PBEsol gives YGaN2 (Pmc21) a directionally averaged hole effective mass (harmonic mean) of 1.027 m_e. vdW-DF-C09 predicts that CuBiBr2I2 (P2/m) (at 4.5 GPa) (remark: doubtful) has a directionally averaged hole effective mass (harmonic mean) of 0.716 m_e. GLLB-SC gives an atomically thin sheet of ZrSSe (-1.5% biaxial strain in its plane) a directionally averaged hole effective mass (harmonic mean) of 0.256 m_e. PBEsol predicts that K2BaMgP2O8 (P-3m1) has a directionally averaged hole effective mass (harmonic mean) of 2.412 m_e, an isotropic shear modulus μ (Hill approximation) of 49.22 GPa, a Young's modulus (Voigt–Reuss–Hill average) of 122.9 GPa, a stiffness matrix element C11 of 167.9 GPa and a stiffness matrix element C12 of 63.02 GPa. revPBE gives InGa4AlN6 (P3m1) a directionally averaged hole effective mass (harmonic mean) of 0.633 m_e. LDA predicts that Mo4SeS7 (Cm) has a directionally averaged hole effective mass (harmonic mean) of 0.730 m_e. RPBE predicts that InScZnO4 (R3m) has a directionally averaged hole effective mass (harmonic mean) of 2.054 m_e. PBEsol gives GaAl4P5 (Cm) (+1% biaxial strain in the (001) plane) a directionally averaged hole effective mass (harmonic mean) of 0.319 m_e, a total energy per atom referenced to zero strain of 1.825 meV/atom and an avg. in-plane stress (+ = tension) of 1.474 GPa. GFN1-xTB (tight binding) predicts that 2H-SiC (P63mc) has a directionally averaged hole effective mass (harmonic mean) of 1.056 m_e. Experiment gives SiC (6H, P63mc) a hole mass of 1 m_e. PBE predicts that MgZn5O6 (P31m) (-2.25% biaxial strain in the (0001) plane, other dimensions held) has a directionally averaged hole effective mass (harmonic mean) of 0.619 m_e, a total energy per atom referenced to zero strain of 12.41 meV/atom and an avg. in-plane stress (+ = tension) of -7.168 GPa. PBE+D3(BJ) gives Zn4S3O (Cm) (+1.2% biaxial strain in the (010) plane) a directionally averaged hole effective mass (harmonic mean) of 0.385 m_e, a total energy per atom referenced to zero strain of 2.058 meV/atom and an avg. in-plane stress (+ = tension) of 1.680 GPa. PBEsol gives Ga2AlN3 (P63mc) (+3.38% shear strain between [0001] and [11-20]) a directionally averaged hole effective mass (harmonic mean) of 0.546 m_e, a total energy per atom referenced to zero strain of 3.780 meV/atom and a shear component of the stress tensor of 3.230 GPa. PBEsol gives Sn2HfTiO6 (I4mm) a directionally averaged hole effective mass (harmonic mean) of 0.465 m_e. rSCAN predicts that Sr2GaSbO6 (Fm-3m) (-1% biaxial strain in the (110) plane) has a directionally averaged hole effective mass (harmonic mean) of 0.982 m_e. PBEsol predicts that HfGeSi2O8 (Pmmm) (at 20 GPa) has a directionally averaged hole effective mass (harmonic mean) of 1.584 m_e. PBEsol predicts that NaO3Cl (P21/m) (remark: doubtful) has a directionally averaged hole effective mass (harmonic mean) of 2.887 m_e.